HSEsol gives I substituting for Cl in a sheet of TlOCl (1 in 8) a calculated width of the largest electronic gap close to EF of 2.151 eV and a calculated electronic gap between occupied and empty levels of 2.151 eV.